Computed values

BEEF-vdW on rev-vdW-DF2 geometries run on bare (111) surface of Cu2O, ordered monolayer of the thiol C11H25NS (R-SH → RS* + H*, R = 11-aminoundecyl, H* on a surface anion), molecules packed at 3.23 per nm², 1 to a cell (remark: not checked against measurements; a non-stoichiometric surface may be more stable; includes a rearrangement of the surface) finished: per-molecule reaction energy ΔE_r (from the uncoated surface and gaseous reactant, ΔE_r < 0 favorable) = -2.28 eV
ωB97M-V/SMD//B3LYP-D4 run on aqueous cleavage of the Si-N bond of SiF-NH at a corner of the cage Si4(NH)6, whose other corners bear H (a cluster model of silicon nitride) by water, in neat water with 3 additional explicit waters, associative route (remark: this method missed its lab check; ωB97M-V's Si-N barriers are far below those from measured etch rates) finished: ΔG‡ at 25 °C (maximum rise in G from the reactants or any prior minimum) = 76.7 kJ mol⁻¹, log₁₀(k_TST/s⁻¹) per bond (pure H₂O, 25 °C) = -0.6
PBEsol + dilute-defect thermodynamics run on TiSi (space group Pnma, #62), point defect Ti_i, (Ti-Ti)_Ti split interstitial, lowest-energy form found (remark: not checked against measurements) finished: apparent activation energy of defect formation at 300 °C in the perfectly stoichiometric compound = 5.83 eV, apparent activation energy of defect formation at 300 °C for a 0.2 at.% Si excess = 7.51 eV, apparent activation energy of defect formation at 300 °C for a 0.2 at.% Ti excess = 4.16 eV
RPBE//r²SCAN+rVV10 run on α-cristobalite SiO2(101) with 4.9 single silanols per nm², etch step (*O)3Si(CH3) + H2O(g) → (*O)2Si(CH3)(OH) + *OH (H2O breaking the Si-O back bond), 1.63 nm² cell (remark: not checked against measurements) finished: ΔE_ads prior to reaction (< 0 when bound) = -0.26 eV, product energy minus the sum of the isolated reactant energies = 0.40 eV, reaction energy from separated reactants to product at the most favorable site found = 0.35 eV
scalar-relativistic LDA run on isolated neutral Ar–I atom pair, lowest state found, impact parameter b = 0, vs. E_cm (remark: not checked against measurements) finished: r_min at 1000 eV = 0.598 angstrom, r_min at 3000 eV = 0.404 angstrom
PBEsol ΔSCF on r²SCAN+rVV10 geometries run on TaN(100) (cubic, clean, distorted), C atom (bonded to 3 H and O) of intact adsorbed MeOH, areal coverage of 0.65 per square nanometer (remark: its lab check passed, but had no case like this; the thin slab distorts; the surface is metastable, as it has a lower form; the slab is probably too thin, so it may be 0.4 eV off) finished: C 1s core-level binding energy relative to E_F (calibrated against one experimental peak) = 287.47 eV
r²SCAN-D4//PBE0-D3(BJ) run on gas-phase reaction [InMe2(NH2)]2 → 2 InMe2(NH2) (remark: not checked against measurements) finished: ΔH_298K of dissociation = 206.4 kJ mol⁻¹
RPBE//r²SCAN+rVV10 run on GaF3(01-12) at its sixfold site, reaction Ga(CH3)* + F* + CH4(g) → Ga(CH3)2* + HF(g) at a top Ga atom (originally bonded to 6 F), 2.01 nm² cell (remark: not checked against measurements; a state may be metastable) finished: ΔE of ligand uptake = 1.52 eV
LAK on r²SCAN geometries run on amorphous InGaZnO4 (cooled at 270 K/ps), O atom (bonded to 3 In and 1 Zn; 2.86 Å from the defect) at an O vacancy holding one H (charge -1; as H on metal; the missing O was bonded to 2 In and 2 Zn; nearest metals Zn at 1.8 Å, In at 2.1 Å, Zn at 2.1 Å, In at 2.4 Å and Ga at 3.3 Å) (remark: such values missed their lab check; a learned potential made the glass; it may ionize in a larger cell; metals trap two of the electrons, and in HSE06 such forms are almost never as stable as charge +1) finished: ¹⁷O quadrupole coupling C_Q (eQV_zz/h) = -1.27 MHz
detailed balance with unit sticking on optB88-vdW//rev-vdW-DF2 run on CH2NH adsorbed on Si-terminated MnP-type RhSi(011) (axes b < a < c) (remark: the same calculation in rev-vdW-DF2 missed its lab check on binding energies) finished: log10 of the thermal desorption rate constant k_des in s⁻¹ at 200 °C = 3.0, log10 of the thermal desorption rate constant k_des in s⁻¹ at 300 °C = 5.6, log10 of the thermal desorption rate constant k_des in s⁻¹ at 400 °C = 7.4
r²SCAN+rVV10 run on HI adsorbed on bare Cu(111), coverage 1.14 per nm², intact (remark: this method missed its lab check; at best metastable, as a reacted form is lower in r2SCAN+rVV10) finished: E_ad (negative values indicate attraction to the surface) = -0.44 eV
ωB97M(2)//PBE0-D3(BJ) run on gas-phase reaction cyclo[CH(CH(CH3)2)CH2CH2CH(CH3)CH2CH2] → cyclo[CH(CH3)CH2CH2CHCH2CH2] + CH3CHCH3 (remark: not checked against measurements) finished: ΔH_rxn at 298 K = 355.7 kJ mol⁻¹
scalar-relativistic Hartree-Fock run on isolated neutral La–Pt atom pair, lowest electronic state found, relative to the separated-atom limit (remark: not checked against measurements; lacks spin-orbit coupling, which matters here) finished: two-body interaction energy at 1.2 Å separation = 132.0 eV, two-body interaction energy at 1.3 Å separation = 82.54 eV, two-body interaction energy at 1.4 Å separation = 51.35 eV, two-body interaction energy at 1.5 Å separation = 31.47 eV, two-body interaction energy at 1.6 Å separation = 18.75 eV, two-body interaction energy at 1.8 Å separation = 5.540 eV
r2SCAN run on amorphous oxide with a metal composition of In:Ga:Zn = 1:2:1, In atom (bonded to 6 O; 3.81 Å from the defect) at an O vacancy holding one H (charge +1; as H on metal; the missing O was bonded to 1 In, 2 Ga and 1 Zn; nearest metals Ga at 1.8 Å, In at 2.0 Å, Ga at 2.5 Å, Zn at 2.6 Å and Ga at 3.7 Å) (remark: such values missed their lab check, which had only other elements; a learned potential made the glass) finished: indium-115 quadrupolar coupling C_Q = -112 MHz, η_Q = 0.81
r2SCAN run on amorphous oxide with a metal composition of In:Ga:Zn = 4:1:1, O atom (bonded to 4 In; to 3 In without the defect; 2.67 Å from the defect) at an O vacancy holding one H (charge +1; as H on metal; the missing O was bonded to 4 In; nearest metals In at 2.0 Å, In at 2.1 Å, In at 2.2 Å, In at 2.8 Å and In at 3.7 Å) (remark: such values missed their lab check; a learned potential made the glass) finished: ¹⁷O quadrupole coupling C_Q (eQV_zz/h) = -2.64 MHz, η_Q = 0.60
optB88-vdW//r²SCAN+rVV10 run on H-terminated Si(100)-(2×1), one H per surface dimer atom, reaction SnCl4 → SnCl3* + Cl*, supercell area of 1.18 nm² (remark: r2SCAN+rVV10 missed its lab check on barriers) finished: activation barrier relative to the adsorbed state = 1.55 eV, transition-state energy referenced to the reactants at infinite separation = 1.05 eV
RPBE ΔSCF on r²SCAN+rVV10 geometries run on clean (001)-oriented C54 TiSi2 surface, surface Ti atom (bonded to 8 Si, and to O of the adsorbate; level with the adsorbate-free surface's top heavy atom; one of 2 alike) beside intact adsorbed acetylacetone (enol), areal coverage of 0.64 per square nanometer (remark: its lab check passed, but had no case like this; the thin slab distorts; the surface is metastable, as it has a lower form) finished: Ti 2p3/2 core-level shift with respect to the substrate line = 0.65 eV
r²SCAN+rVV10 run on monoclinic HfO2 (P21/c), lattice-matched to the polar phase's (011) plane under 0% biaxial strain, in its own preferred orientation by energy finished: density = 9.800 g/cm3, effective polar phonon frequency ω_eff = 288 cm-1
PBEsol + Boltzmann transport with a constant relaxation time run on CuLuAs2 (space group P4/nmm, #129), at the r2SCAN equilibrium geometry (remark: the same calculation in r2SCAN missed its lab check on Hall coefficients for a constant mean free path; the mean Hall coefficient's sign depends on the scattering that is assumed; so anisotropic that a polycrystal's value can lie far from the mean) finished: ordinary R_H (B ∥ a, B → 0, 295 K) = -11.4 ×10⁻¹⁰ m³/C, ordinary Hall coefficient R_0 in the low-field limit (T = 295 K, H ∥ c, negative for electrons) = 0.055 ×10⁻¹⁰ m³/C, direction-averaged ordinary low-field Hall coefficient R_H at 295 K (negative for electrons) = -7.57 ×10⁻¹⁰ m³/C
ωB97M-V without VV10//ωB97X-D3(BJ) run on gaseous AlHEt2, name: diethylhydridoaluminium (remark: not checked against measurements) finished: mean static electronic polarisability = 11.8 Å3
scalar-relativistic CCSD(T) run on isolated neutral Ba–Os atom pair, lowest electronic state found, classical scattering, repulsive part of the potential, vs. center-of-mass energy (remark: not checked against measurements; less sure, as one determinant describes the pair poorly) finished: σ_m at 300 eV = 3.79 Å², σ_m at 1000 eV = 2.23 Å², σ_m at 3000 eV = 1.26 Å²
HSE06 (relaxed in HSE06) run on oxygen vacancy in amorphous indium–gallium–zinc oxide (In:Ga:Zn atomic ratio 2:1:3), E_F = E_CBM, μ = ½E(O2) (remark: a learned potential made the glass; not checked against measurements; some of its traps are shallow in r2SCAN, and may ionise in a larger cell) finished: σ(E_f) over sites, q = 0 = 0.39 eV
ωB97M-V/SMD//B3LYP-D4 run on fifth transition state in the aqueous cleavage of the Si-O bond of SiF3-OSi(NH2)3 (a cluster model of silicon oxynitride) by water (helped by H3PO4), 3 further explicit waters, etchant at 1 mol/L, associative path; at this point: H transfer finished: Si-O Wiberg bond order (bond to the leaving group) = 0.38, central Si atomic charge (IAO) = 1.93 e, IAO charge on the leaving O = -0.90 e
PBE0-D3(BJ)/SMD//B3LYP-D4 run on aqueous-phase Si–Br scission of SiH3-Br by the HF2⁻ ion, plus 3 explicit H2O, etchant conc. 1 M, proceeding associatively on a path other than the lowest found (remark: this method missed its lab check; rough, as a constrained structure stands in for a saddle) finished: ΔG‡ at 25 °C (maximum rise in G from the reactants or any prior minimum) = 35.4 kJ mol⁻¹
RPBE on r²SCAN+rVV10 geometries run on wurtzite Al0.67Sc0.33N(0001) film sandwiched between two V(001) electrodes under short-circuit boundary conditions, 8 cation planes thick, ordered alloy with zigzag chains of the rarer cation, bcc V strained to fit the film, single domain (remark: the same calculation in HSE06 missed its lab check; the electrode is strained by up to 5.4%; an interface reacted; a band edge is near the Fermi level in r2SCAN+rVV10, so carriers may spill into the film) finished: electron Schottky barrier height with polarization pointing away from the interface = 0.92 eV, electron barrier Φ_e at the interface with positive bound polarization charge = 0.16 eV, p-type Schottky barrier with polarisation pointing away from the interface = 1.85 eV, p-type SBH (polarization into the interface) = 2.61 eV
HSE06-D3(BJ)//r²SCAN+rVV10 with a ωB97M-V cluster correction run on otherwise H-terminated 4H-SiC(000-1) with bilayer steps, reaction AlCl3(g) → AlCl2* + Cl* (dissociative adsorption; AlCl2 goes to the Si atom and Cl to the C atom) at an atom of a step's edge and a top atom bonded to it (bare Si and bare C), surface supercell of 2.62 nm² (remark: r2SCAN+rVV10 missed its lab check on barriers) finished: E_a from the adsorbed state = 3.44 eV, apparent barrier referenced to separated reactants = -0.09 eV, reverse activation barrier E_a(rev) = 1.07 eV
rev-vdW-DF2 with HSE06 band edges run on wurtzite InN, point defect Ge_In, Δμ_i = 0 for all elements, relative to the elemental phases (remark: an unsure finite-size correction; not checked against measurements) finished: energy of defect formation with the Fermi level at the gap centre = -1.65 eV, favoured charge state with the Fermi energy at the middle of the band gap = 1 e
HSE06 run on zinc-blende AlSb, point defect Cr_Al finished: nearest-neighbour Cr–Sb distance, charge state -2 = 2.66 angstrom, magnitude of the Cr displacement from its lattice site for defect charge -2 = 0.06 angstrom
r²SCAN+rVV10 run on atomic O adsorbed on bare tetragonal SrTiO3(001), SrO-ended, coverage 0.83 per nm² (remark: the real surface's reconstruction is left out) finished: shortest interfacial O-Sr bond, adsorbate O to substrate Sr = 2.48 angstrom, min d(O–O) (adsorbate–substrate) = 1.50 angstrom
PBEsol on r²SCAN+rVV10 geometries run on Ta impurity replacing Hf at the 180° DW on (010) in the polar o-phase (Pca2_1) of HfO2, tetragonal mode preserved across the wall, polar layers in registry, charge state +1, defect at (0, 0, 0) in the nonpolar parent cell, one defect per 53 Å² of wall (remark: not checked against measurements; uncorrected for its images' field, which can attract the wall) finished: defect–wall interaction energy, with attraction counted as positive = 0.190 eV, abs(E_domain 1 − E_domain 2) of the defect = 0.001 eV
LC-ωPBE-D3(BJ)/SMD//B3LYP-D4 run on the aqueous cleavage of the Ge-H bond of Ge(OH)3-H by F⁻, 3 further explicit waters, etchant at 1 mol/L, an alternative to the lowest path found, associative path (remark: this method missed its lab check; ωB97M-V's barriers for Ge and SiGe are far above those from measured etch rates) finished: ΔG‡ at 25 °C (maximum rise in G from the reactants or any prior minimum) = 167.3 kJ mol⁻¹
r²SCAN+rVV10//rev-vdW-DF2 run on elementary step CH2C(C)O* + * → CH2* + CCO* on Ru(10-11) (remark: the same calculation in rev-vdW-DF2 missed its lab check) finished: activation barrier relative to the adsorbed reactant = 0.80 eV